{"formula": "CsVSe₂", "sg": "C2/c, monoclinic", "case": "spins alternating (110) planes", "xc": "DFT-r2SCAN", "remark": "doubtful: it includes the strain energy of another functional's geometry", "ΔE with respect to the FM-initialized state [meV per V atom]": -4.32}
{"formula": "ZrVSi₂O₇", "sg": "C2, monoclinic", "case": "spins alternating (010) planes", "xc": "mBEEF", "remark": "doubtful: it includes the strain energy of another functional's geometry", "ΔE with respect to the FM-initialized state [meV per V atom]": 0.51}
{"formula": "Sc₂V₂O₇", "sg": "C2/m, monoclinic", "case": "no spin", "xc": "LDA+U", "remark": "doubtful: it includes the strain energy of another functional's geometry", "ΔE with respect to the FM-initialized state [meV per V atom]": 446.9}
{"formula": "VPt₃", "sg": "P6₃/mmc, hexagonal", "case": "spins alternating (0001) planes", "xc": "PBEsol+SOC", "remark": "doubtful: it includes the strain energy of another functional's geometry", "ΔE with respect to the FM-initialized state [meV per V atom]": -1.03}